[r2SCAN+rVV10] adsorbate-free TiN(111) ending in a top layer of Ti, etch step CHF3(g) → CHF2 (on 3 Ti) + F (on 3 Ti) (CHF3 breaking its C-F bond), 0.93 nm^2 surface supercell (remark: r2SCAN+rVV10's magnetism here may be an artefact): Bader atomic charge of the reacting titanium atom in the transition-state structure = 1.13 e, Bader atomic charge of the reacting carbon atom in the transition-state structure = 1.68 e, Bader atomic charge of the reacting fluorine atom in the transition-state structure = -0.73 e